Al2PAs (P3m1), +1% biaxial strain in the (0001) plane by GFN1-xTB (tight binding) → volume 22 Å³ per atom
W₄Se₅Te₃ (No. 8) by HSE06@PBE → calculated smallest direct gap 1.424 eV
HgZnSeTe (No. 160), -1% equibiaxial strain in (101̄0) by GGA-PBEsol → energy relative to the unstrained cell 1.454 meV/atom, mean in-plane stress, positive in tension -0.804 GPa
Ag₃Cu₃Al₂ intermetallic (No. 166), -2.4% equibiaxial strain in (0001) by GGA-PBEsol → calculated band gap 0.0 eV